Computed values

| compound | system | functional | remark | result |
|---|---|---|---|---|
| the reaction cyclo[CCH(O)CH2CH2CCHCHCH]* → CCHCHCHCCH2CH2CHO* on Rh(111) | - | RPBE//rev-vdW-DF2 | not checked against measurements | reaction energy with each species adsorbed separately -0.02 eV |
| Al(acac)(CH3)2* → Al(CH3)2* + acac* on the Al/Rh-terminated RhAl(110) surface | acac: acetylacetonate | rev-vdW-DF2 | this method puts whole depositions too far uphill | reaction energy with each species adsorbed separately 0.73 eV |
| reaction Ni(cyclo[C(CHCH3)CHCHCHCH])(EtCp)* → Ni(EtCp)* + cyclo[C(CHCH3)CHCHCHCH]* on Si-terminated NiSi2(111) | - | RPBE//rev-vdW-DF2 | this method puts whole depositions too far uphill | reaction energy with each species adsorbed separately -1.83 eV |
| the reaction cyclo[C(CH2CH3)(O)CHCHCHCH]* → cyclo[C(CH2CH3)(O)CCHCHCH]* + H* on Ru(10-15) | - | RPBE//rev-vdW-DF2 | not checked against measurements | reaction energy with each species adsorbed separately 0.13 eV |
| cleavage of the Al–N(CH3)2 bond in Al(N(CH3)2)(acac)* to form Al(acac)* and N(CH3)2* on Al/Ni-terminated NiAl(110) | acac: acetylacetonate | rev-vdW-DF2 | this method puts whole depositions too far uphill | reaction energy with each species adsorbed separately 1.02 eV |
| Si(100)-(2×1) with one OH and one H per dimer, all OH on the same side of the dimer row | reaction O-H* + Hf(NEtMe)4 → O-Hf(NEtMe)3* + HNEtMe (first ligand exchange), 1.18 nm² surface cell | HSE06-D3(BJ)//r2SCAN+rVV10 | not checked against measurements | net reaction energy including product desorption, from separated reactants to separated products -1.78 eV; reaction energy ΔE, separated reactants → separated products, at the most favorable site found -1.88 eV; energy change from separated reactants to products still adsorbed on the surface -2.36 eV; E_des (product) 0.58 eV |
| Ta(NH3)Cl2* → Ta(HCl)(NH2)Cl* on the N-terminated ε-TaN(10-11) surface | - | RPBE//rev-vdW-DF2 | this method puts whole depositions too far uphill | reaction energy with each species adsorbed separately 1.25 eV |
| the reaction BHOC(CF3)(CHC(CF3)(O))* → hfac* + BH* on Ir(211) | hfac: hexafluoroacetylacetonate | r2SCAN+rVV10//rev-vdW-DF2 | not checked against measurements | reaction energy with each species adsorbed separately -0.39 eV |
| the reaction CH3C(CH)CH2* + O* → CH3C(CH)CH* + OH* on Mo(321) | - | RPBE//rev-vdW-DF2 | not checked against measurements | reaction energy with each species adsorbed separately 0.08 eV |
| Cu2O(100) with 5.6 bridging OH per nm² (a model of copper's native oxide) | reaction Si(nPr)(OMe)3 → Si(nPr)(OMe)2* + OMe* (Si(nPr)(OMe)3 = trimethoxy(propyl)silane), 1.43 nm² cell | r2SCAN+rVV10 | not checked against measurements; a product has no bond to the surface, and might desorb | reaction energy to the adsorbed products relative to the separated reactants (annealed surface) -1.23 eV |
| CH3NHCH2CH2N(CH3)CH3_ads → CH3N(CH3)CH2CH2NCH3_ads + H_ads on silicon-terminated CoSi2(111) | - | rev-vdW-DF2 | not checked against measurements | reaction energy with each species adsorbed separately -0.19 eV |
| amorphous HfO2 with 6.7 OH per nm² | reaction [C4H4N]* + HfCl4 → Cl* + [C4H4N]HfCl3 at a full inhibitor layer of pyrrole (bound by pyrrole + OH* → C4H4N* + H2O; 3.3 per nm²), 1.19 nm² cell | r2SCAN+rVV10 | not checked against measurements; in the adsorbed product the ligand only bridges to the surface; one patch of a glass that a learned potential made; other bonds change too | reaction energy to the adsorbed products, relative to the separated reactants -0.95 eV |